Calculated properties

crystal & case & method & remark & shortest bond length Sn-O [Å] & longest bond length Sn-O [Å] & bond length Sn-O (to the adsorbate) [Å] \\
\hline
bare r-SnO2(110) (rutile phase) & surface Sn atom (bonded to 5 O, and to O of the adsorbate; 1.4 Å below the adsorbate-free surface's top heavy atom) beside the adsorbed product of the step MoO2Cl2 → MoO2Cl* + Cl*, at a coverage of 0.78/nm² & r2SCAN+rVV10 & the product may have lower forms & 2.03 & 2.12 & 2.15 \\